Computed values

HSE06 run on an As vacancy near the interface of Al2O3 on In0.5Ga0.5As(110), 3.1 Å into the In0.5Ga0.5As from interface 1, the upper (110) face of In0.5Ga0.5As against Al2O3, at a site bonded to 2 Ga + 2 In (remark: one site in one model; one charge is only metastable; includes a wider rearrangement of the stack; not converged with the cell's size; this method missed its lab check; includes rebonding) finished: vertical level above valence band of In0.5Ga0.5As (charge -2 to -3) = 1.24 eV, relaxation energy after the vertical transition (charge -2 to -3) = 0.23 eV, mass-weighted displacement ΔQ between the charge states (-2/-3) = 4.6 amu^½ Å
r²SCAN+rVV10 run on Bi_4 cluster on the clean InP(110) surface, most favorable adsorption geometry found, cluster unreacted with the surface (remark: this method missed its lab check) finished: binding energy per atom against isolated adatoms (positive if bound) = 0.73 eV, energy to detach one atom as an isolated adatom = 1.51 eV, binding energy per atom against free atoms (positive if bound) = 2.59 eV, energy to split into adsorbed clusters of 2 and 2 atoms = 1.89 eV
ωB97M-V//r²SCAN+rVV10 run on α-AlF3(01-12) at its sixfold site, reaction Al* + 3 F* + 3 Hhfac(g) → Al vacancy + Al(hfac)3(g) + 3 HF(g) at a top Al atom (originally bonded to 6 F), 1.92 nm² cell (remark: r2SCAN+rVV10 missed its lab check on which materials etch) finished: overall reaction energy per atom removed = 3.93 eV
r²SCAN+rVV10 run on β-Si3N4(0001) slab capped with 6.0 NH2/nm² and 6.0 NH/nm², etch step (*N)2(*NH)TiF + HF(g) → (*N)2TiF2···*NH2 (HF adding across the Ti-N back bond (to *NH); Ti in place of the reacting Si atom), cell area 1.50 nm² (remark: this method missed its lab check on barriers) finished: activation barrier (from the adsorbed state) = 0.65 eV, transition-state energy (relative to the separated reactants) = -0.11 eV, reverse barrier = 0.94 eV
transition-state theory on RPBE//r²SCAN+rVV10 run on hydroxylated α-Al2O3(0001) with 15.3 bridging OH/nm², reaction O-AlMe(OiPr)* + H2O2 → O-Al(OMe)(OiPr)* + H2O (oxidant's insertion; following O-H* + AlMe2(OiPr) → O-AlMe(OiPr)* + CH4; the grafted Al is bonded to one O and one OH of the surface), 1.37 nm² supercell (remark: not checked against measurements) finished: log10 of the rate constant of crossing the barrier in s⁻¹ (from the adsorbed state, 400 °C) = 8.5
r²SCAN+rVV10 run on bare C54-TiSi2(001), N atom (bonded to 2 C and Zr) of intact adsorbed Zr(NMe2)4, coverage 0.64 per nm² (remark: the thin slab distorts; the surface is metastable, as it has a lower form; a bond of the surface opens) finished: bond length N-C = 1.45 Å, bond length N-Zr = 2.11 Å, height above the adsorbate-free surface's top heavy atom = 4.5 Å
r²SCAN+rVV10 run on Si2Cl6 adsorbed on fluorinated rutile SnO2(110), with 4.7 terminal F and 4.7 bridging F per nm², coverage 0.78 per nm², reacted: split into SiCl4 (unbound) and SiF2Cl2 (with F2 from the surface, unbound), 1 Si-Si and 1 Si-Cl bonds opened and 1 Si-Cl bond formed (remark: not checked against measurements; electrons probably enter the slab's conduction band, so it's sensitive to the cell and method; depends on the slab's thickness; other products may be lower) finished: reactive adsorption energy from the gas (negative if exothermic) = -2.26 eV
HSE06-D3(BJ)//r²SCAN+rVV10 run on amorphous SiO2 with 4.1 OH per nm², reaction O-H* + O-PO(OMe)2* → (O)2PO(OMe)* + MeOH (later ligand exchange; following O-H* + PO(OMe)3 → O-PO(OMe)2* + MeOH; the grafted P is bonded to one O of the surface), 1.45 nm² cell (remark: one patch of a glass that a learned potential made) finished: lowest unoccupied level of the slab (after the step, with any gaseous product gone, relative to vacuum) = -1.44 eV
r²SCAN on HSE06 geometries run on Si2N2O (space group Cmc21), B on Si's site next to P on Si's site, charge -1, spin 1/2, about C1 symmetry, nucleus: O with 1 Si at 1.63 Å and 1 P at 1.65 Å, 1.65 Å from the atom with the most spin (remark: this charge is never the stable one; in a test radical the isotropic part was over 25% off the all-electron value) finished: isotropic ¹⁷O hyperfine coupling a = -131 MHz, axial ¹⁷O hyperfine coupling b (A∥ = a + 2b) = -14.7 MHz
r²SCAN ΔSCF on HSE06 geometries run on all-amorphous HfO2-on-SiO2 stack, O atom (bonded to 2 Si at 1.71 to 1.72 Å and 1 Hf at 2.32 Å; 6.2 Å from the defect's centre; 1.4 Å into the amorphous SiO2 from the interface) at interstitial H (charge +1; 1.3 Å into the amorphous HfO2 from the interface) in a stack (remark: atoms' shifts narrowly missed their lab check; one small model of the interface; includes a wider rearrangement of the stack; includes this model's interface dipole) finished: core-level O 1s binding-energy shift (relative to the mean line inside the amorphous HfO2 without the defect) = 2.48 eV
detailed balance with unit sticking on r²SCAN+rVV10//rev-vdW-DF2 run on CH3C(CH2)OH adspecies on the Al termination of NiAl(100) (remark: the same calculation in rev-vdW-DF2 missed its lab check on binding energies) finished: log10 of the desorption rate constant in s⁻¹ (200 °C) = -8.4, log10 of the desorption rate constant in s⁻¹ (300 °C) = -3.8, log10 of the desorption rate constant in s⁻¹ (400 °C) = -0.6
HSE06 on r²SCAN geometries run on a-Ga-Zn-O (cation ratio Ga:Zn = 5:1), O atom (bonded to 2 Ga and 1 Zn; 3.39 Å from the defect) at an O vacancy (charge 0; the missing O was bonded to 1 Ga and 2 Zn; nearest metals Ga at 1.5 Å, Zn at 1.6 Å, Zn at 2.5 Å, Ga at 3.2 Å and Ga at 3.5 Å) (remark: such values missed their lab check; a learned potential made the glass) finished: quadrupole coupling C_Q of ¹⁷O = 5.91 MHz
r2SCAN run on a-Ga-Zn-O (cation ratio Ga:Zn = 2:1), O atom (bonded to 3 Ga; 3.88 Å from the defect) at an O vacancy holding two H (charge +2; as one H on metal and a hydroxyl; the missing O was bonded to 2 Ga and 1 Zn; nearest metals Ga at 1.7 Å, Zn at 2.0 Å, Ga at 2.5 Å, Zn at 2.9 Å and Ga at 3.1 Å) (remark: such values missed their lab check; a learned potential made the glass; includes a lasting rearrangement of the glass) finished: quadrupole coupling C_Q of ¹⁷O = 4.33 MHz, field-gradient asymmetry η = 0.51
r²SCAN ΔSCF on r²SCAN+rVV10 geometries run on hydroxylated wurtzite ZnO(10-10) with 3.0 terminal OH, 3.0 bridging OH and 3.0 H2O per nm², C atom (in C9H24HfN3; bonded to 3 H and C; one of 3 alike) of the adsorbed product of the step O-H* + Hf(NEtMe)4 → O-Hf(NEtMe)3* + HNEtMe, coverage = 0.75/nm2 (remark: not checked against measurements; the product may have lower forms) finished: core-level C 1s binding-energy shift (relative to C bonded to 3 H and C in gaseous Hf(NEtMe)4) = -1.02 eV, initial-state part of the C 1s shift (relative to C bonded to 3 H and C in gaseous Hf(NEtMe)4) = -0.04 eV, final-state (screening) part of the C 1s shift (relative to C bonded to 3 H and C in gaseous Hf(NEtMe)4) = -0.98 eV
r2SCAN run on amorphous Ga-Zn oxide (Ga:Zn = 1:1), Zn atom (bonded to 4 O; 3.67 Å from the defect) at interstitial H (charge -1; as a hydroxyl; nearest metals Ga at 2.5 Å, Zn at 2.6 Å, Zn at 2.7 Å, Ga at 2.7 Å and Ga at 3.6 Å) (remark: such values missed their lab check; a learned potential made the glass; metals trap two of the electrons; includes a lasting rearrangement of the glass) finished: quadrupole coupling C_Q of ⁶⁷Zn = -14.1 MHz, field-gradient asymmetry η = 0.13
ωB97M-V//ωB97X-D3(BJ) run on gaseous Mn(iPr-amd)2⁻, anion of: bis(N,N'-diisopropylacetamidinato)manganese (remark: the ion is at best metastable) finished: ground-state spin multiplicity = 7
HSE06 run on A-lanthanum oxide, oxygen–hafnium defect pair (O_i–Hf_La), charge +2, spin 1/2, about C1 symmetry, nucleus: Hf with 6 O at 2.05 to 2.27 Å, part of the defect, 3.2 Å from the atom with the most spin (remark: the isotropic part lacks core polarization) finished: isotropic ¹⁷⁷Hf hyperfine coupling a = -10.4 MHz, axial ¹⁷⁷Hf hyperfine coupling b (A∥ = a + 2b) = -0.38 MHz
r2SCAN run on Zr_i in amorphous HfO2, total cell charge +4, mean over cells of the lowest-energy site (remark: this method missed its lab check; a learned potential made the glass) finished: distance from Zr to its nearest atom = 2.01 Å
DD-r²SCAN run on ordered Hf0.5Zr0.5O2 (space group Pc, #7), hydrogen–tantalum defect pair (H_i–Ta_Hf), ordered alloy, lowest-energy configuration for each charge state (remark: not checked against measurements) finished: transition level above valence band (-1/-2) = 5.43 eV, pressure coefficient of the transition level's height above the valence band (-1/-2) = 16 meV/GPa, pressure coefficient of the transition level's depth below the conduction band (-1/-2) = -3 meV/GPa
RPBE//rev-vdW-DF2 run on atomic I on Si-terminated PtSi(011) (b < a < c setting) with 5.1 F per nm² preadsorbed, supercell area of 1.58 nm² (remark: the same calculation in rev-vdW-DF2 missed its lab check on clean surfaces) finished: adsorption energy (negative if bound) = -0.96 eV, change in adsorption energy from the clean surface (positive if weaker) = 1.35 eV
HSE06 run on GaP (gallium phosphide), vacancy–nitrogen defect pair (V_Ga–N_P), minimum-energy configuration at every charge state (remark: not checked against measurements) finished: transition level above valence band (-1/-2) = 0.77 eV, pressure coefficient of the transition level's height above the valence band (-1/-2) = -6 meV/GPa, pressure coefficient of the transition level's depth below the conduction band (-1/-2) = -13 meV/GPa
ωB97M-V/SMD//B3LYP-D4 run on aqueous HF2⁻ etching of the Si–O bond of Si(OH)3-OC(O)CH3 (cluster model of deposited SiO2), microsolvated by 3 extra waters, 1 mol/L etchant, associative route (remark: this method missed its lab check) finished: gas-phase electronic part of the Gibbs energy barrier at 25 °C = -107.4 kJ/mol, continuum solvation part of the Gibbs energy barrier at 25 °C = 62.8 kJ/mol, zero-point part of the Gibbs energy barrier at 25 °C = 12.0 kJ/mol, thermal enthalpy part of the Gibbs energy barrier at 25 °C = -1.6 kJ/mol, entropic (-TΔS) part of the Gibbs energy barrier at 25 °C = 58.0 kJ/mol
r²SCAN+rVV10 run on clean AlAs(001)-c(4×4)β surface, reaction Ga(CH3)3(g) → Ga(CH3)2* + CH3* (dissociative adsorption) at the two atoms of one dimer (bare As and bare As), site: central dimer of a block, cell area: 1.28 nm² finished: length of the new Ga-As bond in the product = 2.49 Å, length of the new C-As bond in the product = 1.96 Å
r²SCAN on r²SCAN+rVV10 geometries run on Zr2Al2O7 glass, reaction Zr-O + HCl → Zr-Cl + H-O of one molecule with one Zr-O bond, for cleavage of one typical Zr–O bond of length 2.32 Å, Zr center bound to 8 O, departing O bound to 2 Al and 2 Zr, angles at O of 95°, 97° and 107° to the bond (remark: the same calculation in r2SCAN+rVV10 missed its lab check on reaction energies; a learned potential made the glass; other bonds change too; the search is unsure in glasses with a metal; the molecule falls apart with no barrier; the attacked bond doesn't fully break) finished: reaction energy (from the free gas and the empty glass, negative if favourable) = 2.28 eV
r²SCAN on r²SCAN+rVV10 geometries run on a free-standing (0001) film of 6 cation layers cut from hexagonal (P-3m1) La2O3, indexed on a 3.9 × 3.9 × 6.1 Å cell, 2×2 cell, bare, doped with 1 Sc for La per 53 Å² cell, dopants in the second cation layer (remark: the same calculation in r2SCAN+rVV10 missed its lab check) finished: segregation energy from the film's middle (negative if favorable) = -0.107 eV per Sc
r2SCAN run on an extra Zn atom in amorphous Ni55W45, relaxed from the largest voids, mean over sites (remark: not checked against measurements; a learned potential made the glass; other atoms move most in some hops) finished: solution energy at the easiest hop's saddle (against bulk Zn) = 1.95 eV
DD-r²SCAN run on monoclinic hafnium oxide, tungsten–aluminum defect pair (W_Hf–Al_Hf), minimum-energy configuration at every charge state (remark: the supercell may bias an open shell's anisotropy; not checked against measurements) finished: slope of the formation energy with tensile biaxial strain in the (001) plane (charge 0) = 304 meV/%, slope of the formation energy with tensile strain under uniaxial stress along [100] (charge 0) = 51 meV/%
r²SCAN+rVV10 run on amorphous InGaZnO4 with a surface OH density of 6.9 nm⁻², band of the Ga-O stretch of OH bonded to Ga (mixed with the bend of OH bonded to two Zn; the lower in wavenumber of 2 such; 2 modes per cell) at the reacting site before the step O-H* + AlMe3 → O-AlMe2* + CH4, 1.2 nm² surface cell (remark: one small patch, and a learned potential made the glass) finished: mean length of the stretching bonds = 1.824 Å, Cartesian force constant between the bond's two atoms (along the bond) = 16.5 eV/Å², share of the named motion in the band = 49 %
harmonic transition-state theory on RPBE//rev-vdW-DF2 run on reaction Ru(dmbd)(CO)3* → Ru(CO)3* + dmbd* on Al-terminated RuAl(100) precovered with 1.2 dmbd per nm², 1.61 nm² cell, dmbd: 2,3-dimethylbutadiene (remark: may be too fast, as any rise to the separated fragments isn't counted; the reactant is unbound in this method, so this means little) finished: log10 of the forward rate constant in s⁻¹ (200 °C) = 7.2, log10 of the forward rate constant in s⁻¹ (300 °C) = 8.4, log10 of the forward rate constant in s⁻¹ (400 °C) = 9.2
ωB97M-V//ωB97X-D3(BJ) run on reaction of SiHClI2 with HCl to form SiCl2I2 and H2 in the gas phase (remark: this method missed its lab check on activation energies) finished: activation enthalpy at 298 K (from separated reactants, singlet path) = 172.3 kJ/mol
r2SCAN run on AlP (F-43m) with Te on 3.12% of the P sites (7.6×10²⁰ cm⁻³), periodic array of neutral dopants, at the undoped r2SCAN lattice, no spin-orbit coupling (remark: not checked against measurements) finished: shift of the valence band edge on doping (aligned at the host's cores) = -0.039 eV, spectral weight kept by the valence band edge = 100 %, share of the valence band edge on Te = 3.7 %, shift of the conduction band edge on doping (aligned at the host's cores) = -0.057 eV, spectral weight kept by the conduction band edge = 99 %, share of the conduction band edge on Te = 2.4 %
r2SCAN run on Ru (ruthenium) (space group Fm-3m, #225), [100] tensile test at a constant confining pressure of 4 GPa, other stresses relaxed, stress and strain measured from the hydrostatically compressed state (remark: past the first instability in r2SCAN) finished: volume change (at 7.5% tensile strain) = 3.0 %, volume change (at 10% tensile strain) = 4.3 %, volume change (at 12.5% tensile strain) = 5.5 %, volume change (at 15% tensile strain) = 6.9 %, volume change (at 17.5% tensile strain) = 8.2 %, volume change (at 20% tensile strain) = 9.4 %